First-principles data

r²SCAN gives a Hf atom occupying a Nb lattice site in intermetallic NbFe4Rh (space group F-43m) (site fraction 1/4) a DOS near EF (about ±0.4 eV) of 0.815 states/eV per atom, a spin polarization near EF of -49.66 %, a cell spin magnetic moment of 40.15 μB and a maximum local spin moment of 2.669 μB.
TM gives intermetallic TiRh3In2 (space group Cmmm) a DOS near EF (about ±0.4 eV) of 0.492 states/eV per atom.
optPBE-vdW gives the neutral Nb vacancy (site 5 of 5) in intermetallic Nb12Al3Sn (space group Pmmm) (32 atoms per supercell) a DOS near EF (about ±0.4 eV) of 1.106 states/eV per atom.
BEEF-vdW predicts that neutral Si on the Ru site (site 3 of 3) in Ti4Ru5Si (titanium ruthenium silicide) (space group P4/mmm) (40 atoms per supercell) has a DOS near EF (about ±0.4 eV) of 0.412 states/eV per atom.